{"formula": "am-InGaZnO₄", "case": "In atom (with a share of the trapped electrons; neighbours O at 2.15, 2.15, 2.22, 2.23 and 2.50 Å; nearest metal In at 2.98 Å; 2.0 Å from the defect) at an O vacancy holding one H (charge -1; as H on metal; the missing O was bonded to 2 Ga and 1 Zn; nearest metals In at 2.0 Å, In at 2.1 Å, In at 2.4 Å, Ga at 2.8 Å and Ga at 3.5 Å)", "xc": "LAK ΔSCF on r²SCAN geometries", "remark": "not checked against measurements; a learned potential made the glass; it may ionize in a larger cell; metals trap two of the electrons, and in HSE06 such forms are almost never as stable as charge +1; without the cell's charged background, about 0.2 eV higher per unit of positive charge", "XPS chemical shift ΔE_b of the In 3d level relative to its mean in the defect-free film [eV]": -0.48}